- homogeneous gas-phase protolytic reaction between GaHF2 and H2 producing GaH2F and HF: PBE0-D3(BJ)//ωB97X-D3(BJ) (remark: the same calculation in ωB97M-V missed its lab check on activation energies) activation enthalpy at 298 K (from separated reactants, singlet path) 91.1 kJ/mol
- the gas-phase protolysis SiHCl2OH + H2O → SiCl2(OH)2 + H2: ωB97M-V//ωB97X-D3(BJ) (remark: this method missed its lab check on activation energies) activation enthalpy at 298 K (from separated reactants, singlet path) 127.7 kJ/mol
- gas-phase protolysis Ti(N(CH3)2)4 + (CH3)3CNH2 → Ti((CH3)3CNH)(N(CH3)2)3 + HN(CH3)2: PW6B95-D3(BJ)//ωB97X-D3(BJ) (remark: the same calculation in ωB97M-V missed its lab check on activation energies) activation enthalpy at 298 K (from separated reactants, singlet path) 50.5 kJ/mol
- the gas-phase oxidative addition WCp2 + Cl2 → WCp2Cl2: PBE0-D3(BJ)//ωB97X-D3(BJ) (remark: the same calculation in ωB97M-V missed its lab check on activation energies; strong spin-orbit coupling is left out) activation enthalpy at 298 K (from separated reactants, triplet path) -10.4 kJ/mol
- the gas-phase reaction MoH2Cp2 + SiF(OH)(OSiH3)2 → MoH(OSiF(OSiH3)2)Cp2 + H2, second reactant: a molecular model of a silanol beside a fluoride; surface modeled: silica: r2SCAN-D4//ωB97X-D3(BJ) (remark: not checked against measurements) activation enthalpy at 298 K (from separated reactants, singlet path) 133.9 kJ/mol
- homogeneous gas-phase protolytic reaction between Si(CH3)3(OH) and H2O producing Si(CH3)2(OH)2 and CH4: PW6B95-D3(BJ)//ωB97X-D3(BJ) (remark: the same calculation in ωB97M-V missed its lab check on activation energies) activation enthalpy at 298 K (from separated reactants, singlet path) 174.6 kJ/mol
- the gas-phase reaction Hf(CH3O)(MeCp)2(CH3) + HOSiH2OSiH2OH → Hf(OSiH2OSiH2OH)(CH3O)(MeCp)2 + CH4, path: direct proton transfer from the second OH; second reactant: a molecular model of a pair of neighbouring silanols; surface modeled: silica: PW6B95-D3(BJ)//ωB97X-D3(BJ) (remark: not checked against measurements) activation enthalpy at 298 K (from separated reactants, singlet path) -7.0 kJ/mol
- vapor-phase protolysis MoO2I2 + (CH3)3CNH2 -> MoO2((CH3)3CNH)I + HI: r2SCAN-D4//ωB97X-D3(BJ) (remark: the same calculation in ωB97M-V missed its lab check on activation energies) activation enthalpy at 298 K (from separated reactants, singlet path) 22.9 kJ/mol
- the gas-phase protolysis Ni(EtCp)2 + HCOOH → Ni(EtCp)(HCOO) + EtCpH, EtCpH: 1-ethylcyclopentadiene: PBE0-D3(BJ)//ωB97X-D3(BJ) (remark: the same calculation in ωB97M-V missed its lab check on activation energies) activation enthalpy at 298 K (from separated reactants, triplet path) 47.8 kJ/mol
- gas-phase protolysis WH2Cp2 + CH3CH2OH → WH(CH3CH2O)Cp2 + H2: ωB97M-V//ωB97X-D3(BJ) (remark: this method missed its lab check on activation energies) activation enthalpy at 298 K (from separated reactants, singlet path) 227.7 kJ/mol
- homogeneous gas-phase protolytic reaction between Ga(C2H5)2I and HI producing Ga(C2H5)I2 and C2H6: ωB97M-V//ωB97X-D3(BJ) (remark: this method missed its lab check on activation energies) activation enthalpy at 298 K (from separated reactants, singlet path) 34.2 kJ/mol
- homogeneous gas-phase protolytic reaction between GeCl4 and (CH3)2NNH2 producing GeCl3NHN(CH3)2 and HCl: PW6B95-D3(BJ)//ωB97X-D3(BJ) (remark: the same calculation in ωB97M-V missed its lab check on activation energies) activation enthalpy at 298 K (from separated reactants, singlet path) 60.7 kJ/mol